Within binary-encounter-Bethe (BEB) theory on G0W0 levels//ωB97X-D3(BJ), gaseous Ta(CH2SiMe3)Cl4 (name: tetrachloro(trimethylsilylmethyl)tantalum) (remark: not checked against measurements) is found to have an electron-impact total ionization cross section (TICS) at 100 eV of 32.7 Å², an electron-impact total ionization cross section (TICS) at 200 eV of 25.2 Å², an electron-impact total ionization cross section (TICS) at 500 eV of 14.4 Å² and an electron-impact total ionization cross section (TICS) at 1000 eV of 8.66 Å². gaseous MoO2Cl2(thf) (name: dichlorodioxo(tetrahydrofuran)molybdenum) was studied in binary-encounter-Bethe (BEB) theory on Hartree-Fock orbitals with an ωB97M-V threshold (remark: not checked against measurements), where its electron-impact total ionization cross section (TICS) at 100 eV equals 22.1 Å², its electron-impact total ionization cross section (TICS) at 200 eV equals 18.3 Å², its electron-impact total ionization cross section (TICS) at 500 eV equals 11.0 Å² and its electron-impact total ionization cross section (TICS) at 1000 eV equals 6.77 Å².